crystal & symmetry & case & theory & remark & Au self-force constant along the softest principal axis [eV/Å²] & on-site force constant of Au along the intermediate principal axis [eV/Å²] & on-site force constant of Au along the stiffest direction [eV/Å²] \\
\hline
4H-SiC & P63mc & Au on Si's site, 4H polytype, hexagonal (h) Si site, charge -1, 2 unpaired electrons & GGA-PBEsol & its small supercell probably lowers the symmetry; from a small supercell, whose images affect the defect strongly; rough, as its distortion may be an artifact of one k-point; the force constants are rough; sensitive to a small gap between the defect's levels & 10.6 & 11.7 & 15.4 \\
diamond-cubic Ge & Fd3̄m & substitutional Au, charge state -1 & r²SCAN & rough, as its electronic state depends on the k-points; sensitive to a small gap between the defect's levels & 7.6 & 10.8 & 11.0 \\
α-Al₂O₃ & - & Au incorporated on the Al sublattice, charge state +2 & r²SCAN & - & 50.0 & 55.2 & 55.2 \\
cubic In₂O₃ & - & Au incorporated on the In sublattice, In position of site symmetry S₆, defect charge +2 & HSE & - & 38.8 & 50.0 & 50.0 \\